DFT results

* hydrogen-terminated germanium (110) with one Ge-H bond per top-layer atom, etch step Br2(g) → Br (on a further Ge) + Br (on the site's own Ge), with the surface's Ge-Ge and Ge-Ge parted, and Ge-H formed (the first reaction of Br2 near the Ge-Ge chain bond of (*Ge)(*GeH)2GeH), lateral cell size: 1.36 nm²: HSE06-D3(BJ)//r²SCAN+rVV10 (remark: r2SCAN+rVV10 missed its lab check on barriers; another bond may react more easily) activation barrier (from the adsorbed state) 0.97 eV, transition-state energy (relative to the separated reactants) 0.59 eV, reverse barrier 1.26 eV
* hydrogen-terminated silicon (110) with one Si-H bond per top-layer atom, etch step F2(g) → F (on a further H) + F (on the site's own Si), with the surface's Si-Si (the named bond) and Si-H parted, which frees HF, with the surface's Si-Si formed (the first reaction of F2 near the Si-Si back bond of (*Si)(*SiH)2SiF), lateral cell size: 1.25 nm²: r²SCAN+rVV10 (remark: this method missed its lab check on barriers; another bond may react more easily; no saddle was found) activation barrier (from the start of the path) 0.00 eV